Crystal  Symmetry  System  Theory  Remark  Result
As2SeSCl2  Pm  -  r2SCAN+D3(BJ)  -  atomic volume 24 Å³ per atom
Mo2SSe2Te  Pm  +1% biaxial strain in the (001) plane  HSE06+D3  without LO-TO splitting  top zone-centre optical mode 416 cm^-1
MgTeO4  I-4  -  HSE06 hybrid DFT  -  mass per unit volume 2.623 g cm⁻³; average nearest-neighbor distance 1.820 Å; a-axis length 5.753 Å; length of lattice vector c 8.261 Å; ⟨d⟩ from the Te site to its 4 NNs 1.796 Å
AlB2-type ScB2  P6/mmm  (0001) plane strained biaxially by -1.6%  DFT-LDA  -  DOS within ~0.2 eV of EF 0.310 states/eV per atom; average band velocity magnitude at EF 6.103 10⁵ m/s; energy relative to the unstrained structure 8.803 meV/atom; average in-plane normal stress (+ tensile, − compressive) -9.448 GPa